DFT results

formula; case; functional; remark; quadrupole coupling C_Q of ⁷¹Ga [MHz]
amorphous InGaZnO4; "Ga atom (bonded to 4 O; 2.92 Å from the defect) at interstitial H (charge +1; as a hydroxyl; nearest metals In at 2.5 Å, In at 2.7 Å, Ga at 2.7 Å, Ga at 2.9 Å and In at 3.1 Å)"; LAK on r²SCAN geometries; "such values missed their lab check; a learned potential made the glass"; 15.4